A Zn atom (bonded to 4 O; to 3 O without the defect; 3.43 Å from the defect) at an O vacancy holding one H (charge -1; as H on metal; the missing O was bonded to 2 In and 1 Ga; nearest metals Zn at 1.7 Å, In at 2.0 Å, In at 2.5 Å, Zn at 3.0 Å and Ga at 3.5 Å) in amorphous InGaZnO4 (cooled at 270 K/ps) was studied in r2SCAN meta-GGA (remark: such values missed their lab check; a learned potential made the glass; it may ionize in a larger cell; metals trap two of the electrons, and in HSE06 such forms are almost never as stable as charge +1), where its ⁶⁷Zn quadrupolar coupling constant C_Q equals -24.1 MHz and its η_Q equals 0.75.
Within HSE06 ΔSCF on r²SCAN+rVV10 geometries, a surface O atom (bonded to Si, and to Mo of the adsorbate; 0.1 Å above the adsorbate-free surface's top heavy atom) beside the adsorbed product of the step O-MoOCl3* + H2O → O-MoOCl2(OH)* + HCl (earlier: MoOCl4 binds at O-H and loses Cl as HCl) on α-cristobalite SiO2(101) slab with single (Q3) silanols at a coverage of 4.9 nm⁻² (coverage 0.61 per nm²) (remark: its lab check passed, but had no case like this; the product may have lower forms) is found to have an O 1s core-level binding energy (CLBE, from the surface's pre-adsorption vacuum level, aligned to one measured peak) of 537.42 eV and an E_B(O 1s) − E_B(substrate O 1s) of -0.53 eV.